Task: estimate the HSE06 result for H_i near the Al2O3/GaAs(001) interface with As termination (As-terminated lower (001) surface of GaAs adjoining Al2O3 (interface 2), 1.0 Å into GaAs, attached to 1 As when the charge is +1 and 1 As when it is -1) (remark: one site in one model; a metastable level; this method missed its lab check).
Answer: thermodynamic charge transition level ε(0/-1) referenced to the GaAs valence band maximum 0.55 eV, conduction band minimum of GaAs minus the (0/-1) charge transition level 0.70 eV, Fermi level above the amorphous Al2O3 VBM at which charge states 0 and -1 have equal formation energy 4.19 eV and energy from the 0/-1 transition level up to the amorphous Al2O3 CBM 1.25 eV

Task: estimate the r2SCAN result for a Zn atom (bonded to 5 O; 3.84 Å from the defect) at an O vacancy with one H 2.3 Å away (charge -1; as H on metal; the missing O was bonded to 1 Ga and 3 Zn; the metals nearest to the vacant site are Ga at 1.5 Å, Zn at 1.7 Å, Zn at 1.7 Å, Zn at 2.6 Å and In at 3.4 Å) in amorphous 1:3:6 indium-gallium-zinc oxide (remark: not checked against measurements; a learned potential made the glass; metals trap two of the electrons, and in HSE06 such forms are almost never as stable as charge +1; without the cell's charged background, about 0.2 eV higher per unit of positive charge; with the core hole its sign may differ).
Answer: initial-state Zn 1s binding energy relative to the average for zinc in the defect-free film -0.19 eV and Zn 1s binding energy shift in the initial-state approximation, relative to the same atom without the defect -0.06 eV

Task: estimate the r2SCAN-D4/SMD//B3LYP-D4 result for GaF2(H2O)–NHGa(OH)2(H2O) + H2O (aqueous Ga–N cleavage, GaN cluster model) (hydrolytic cleavage in neat water with 3 additional explicit waters) (remark: this method missed its lab check; the metal has fewer neighbors than in many solids, so may react far more easily than its film; the metal may hold too few waters; ωB97M-V's barriers on metals are below measured ones; forms with a further bridge, which can be much lower, were left out).
Answer: largest free energy barrier at 25 °C measured from the reactants or any preceding minimum 58.9 kJ/mol and log10 of the reaction rate per bond in 1/s from the Eyring equation for pure water at 25 °C 2.5

Q: What does RPBE on r2SCAN+rVV10 geometries give for one Hf atom on suspended single-layer 1H-MoTe2 with one O substituting for Te on the upper side (remark: not checked against measurements; the top is a crossing of two electronic states; the atom pulls one of the sheet's from its place; from below, a trap on the path costs more to leave; assumes that the spin changes freely)?
A: The Ea for penetration of the sheet from above, from the landing site is 3.80 eV and the activation energy for passing through the sheet from below, starting from the landing site is 0.21 eV.

Task: estimate the ωB97X-D3(BJ) result for the gas-phase abstraction Cu(P(CH3)3)(acac) + OH → Cu(P(CH2)(CH3)2)(acac) + H2O (acac: acetylacetonate).
Answer: ΔrS(298 K, 1 bar) 2.0 J/(mol K) and zero-point energy correction to the reaction enthalpy -0.1 kJ/mol

Task: estimate the r2SCAN result for bulk fcc Ir without defects (tension normal to (331) at 0 K, lateral lattice fixed, no shear, smallest cell so no slip is possible, tensile stress positive).
Answer: tensile stress at 18% strain 47.3 GPa, tensile stress at 18.75% strain 47.2 GPa, tensile stress at 19.5% strain 47.0 GPa, tensile stress at 21% strain 46.5 GPa, tensile stress at 24% strain 45.4 GPa and tensile stress at 27% strain 44.3 GPa

Q: What does rev-vdW-DF2 give for the band of the bend of OH bonded to three Mg (the 2nd highest in wavenumber of 4 such; one mode per cell) at the reacting site after the step O-H* + Hf(NMe2)4 → O-Hf(NMe2)3* + HNMe2 on MgO(111) surface carrying 13.1 bridging OH groups per nm² (computational cell 0.9 nm² in area) (remark: not checked against measurements; the product may have lower forms)?
A: The IIR per cell (E ⊥ surface) is 0.0 km/mol.

Q: What does LAK on r2SCAN geometries give for an O atom (bonded to 4 Zn; 3.37 Å from the defect) at an O vacancy holding one H (charge +1; as H on metal; the missing O was bonded to 1 Ga and 3 Zn; nearest metals Zn at 1.9 Å, Zn at 1.9 Å, Ga at 2.0 Å, Zn at 2.4 Å and Zn at 3.7 Å) in a-GaZnO (Ga:Zn = 1:1) (remark: such values missed their lab check; a learned potential made the glass)?
A: The nuclear quadrupole coupling constant C_Q of ¹⁷O is -2.59 MHz.

Task: estimate the r2SCAN result for an O atom (bonded to 1 In and 2 Ga; 3.05 Å from the defect) at an O vacancy holding one H (charge +1; as H on metal; the missing O was bonded to 3 Ga; nearest metals Ga at 1.7 Å, Ga at 2.1 Å, Ga at 2.2 Å, Ga at 3.4 Å and Ga at 3.6 Å) in a-InGaO (In:Ga = 1:5) (remark: not checked against measurements; a learned potential made the glass; the structure isn't a minimum in HSE06; without the cell's charged background, about 0.2 eV higher per unit of positive charge; with the core hole its sign may differ).
Answer: initial-state O 1s binding energy relative to the average for oxygen in the defect-free film -0.07 eV and O 1s binding energy shift in the initial-state approximation, relative to the same atom without the defect 0.22 eV

Task: estimate the r2SCAN result for a Ga atom (bonded to 4 O; 2.25 Å from the defect) at interstitial H (charge -1; as a hydroxyl; nearest metals Ga at 2.3 Å, In at 2.6 Å, In at 2.8 Å, In at 2.8 Å and Ga at 3.0 Å) in amorphous In-Ga-Zn oxide (In:Ga:Zn = 3:1:2) (remark: such values missed their lab check; a learned potential made the glass; it may ionize in a larger cell; metals trap two of the electrons, and in HSE06 such forms are almost never as stable as charge +1).
Answer: ⁷¹Ga C_Q -16.5 MHz and quadrupolar asymmetry 0.37

Task: estimate the r2SCAN+rVV10 result for an O dangling bond (backed by two Al) with Cl in place of the O near the interface of amorphous Al2O3 on monolayer MoS2 (at a depth of 2.0 Å in amorphous Al2O3 from interface 2) (remark: one site in one model; shallow levels aren't counted).
Answer: energetically favored charge state across the whole bandgap of monolayer (ML) MoS2 0.00 e

Q: What does r2SCAN + transition-state theory with a kT/h prefactor give for a missing oxygen atom near the interface of o-HfO2(100) on a-SiO2 (5.8 Å into the orthorhombic HfO2 from interface 1, total charge +1, reaction: H in the O vacancy → the vacancy + H on a nearby anion) (remark: one path at one site in one model; not checked against measurements)?
A: The log10 of the forward rate constant (s⁻¹) from the ZPE-corrected barrier at 125 °C is -24.8 and the log10 of the forward rate constant (s⁻¹) from the ZPE-corrected barrier at 400 °C is -9.2.

Task: estimate the r2SCAN+rVV10 result for an F atom (in F2N; bonded to N; accepting an H bond from O; one of 2 alike) of reacted NF3 (split into F2N (on Ge) and F (on Si)) on dimer-reconstructed Si0.5Ge0.5(100) bearing OH on Si and H on Ge in all dimers, in an alternating left-right pattern along the row (θ = 0.82 nm⁻²) (remark: one random arrangement of the alloy; other products may be lower).
Answer: r(F-N) 1.44 angstrom, H-to-acceptor distance in the hydrogen bond received from oxygen 2.09 angstrom and z − z(top heavy atom of the adsorbate-free surface) 0.7 angstrom

Q: What does r2SCAN on HSE06 geometries give for Zn on Sn's site next to Zn on Sn's site in rutile SnO2 (P42/mnm) (charge -3, spin 1/2, about Cs symmetry, nucleus: O with 1 Sn at 2.10 Å and 2 Zn at 2.15 to 2.21 Å, with the most spin) (remark: in a test radical the isotropic part was over 25% off the all-electron value)?
A: The ¹⁷O isotropic hyperfine coupling constant is -102 MHz and the ¹⁷O anisotropic hfi parameter (A∥ − a)/2 is -125 MHz.

Task: estimate the HSE06 result for an O vacancy with added N near the interface of HfO2/SiO2 on Si(001) (0.1 Å deep in a-SiO2 from interface 1 (top (001) surface of Si)) (remark: one site in one model).
Answer: spin-only total magnetic moment of the supercell, charge state +1 0.00 Bohr magnetons, d(N–Si), shortest bond of the N atom, q = +1 1.671 angstrom and IAO charge of the N atom, charge state +1 -1.04 e

Q: What does r2SCAN on r2SCAN+rVV10 geometries give for the adsorbed product of the step Zr(NMe2)4 → Zr(NMe2)3* + NMe2* on bare, unpassivated (100) TiN (θ = 0.86 nm⁻²) (remark: the program warned about the relaxation's electronic state; the product may have lower forms)?
A: The work function after adsorption is 2.28 eV.